{"formula": "Sr2ZrTiO6", "sg": "I4/m", "case": "Sb substituting for Zr, 1 in 4", "xc": "GGA-PBEsol", "remark": "doubtful", "⟨d_NN⟩ (dopant site, 6-fold coordination) [Å]": 2.013}
{"formula": "AgCrSe2", "sg": "R3m", "case": "Cl substituting for Se (6-fold site), 1 in 14", "xc": "GGA-PBE", "⟨d_NN⟩ (dopant site, 6-fold coordination) [Å]": 2.985, "volume change per atom [%]": 1.262}